crystal; case; functional; remark; energy of the deepest well located, relative to the separated reactants [eV]; ΔE_reaction, most strongly bound state found to noninteracting products [eV]
fluorinated alpha-Al2O3(0001), 10.2 F/nm²; ligand transfer F* + Hhfac → hfac* + HF, which hands hfac to a top Al atom (originally bonded to 2 O and 2 F), 1.37 nm² slab cell; r2SCAN+rVV10; "not checked against measurements; the starting site has a lower form"; -1.53; 0.85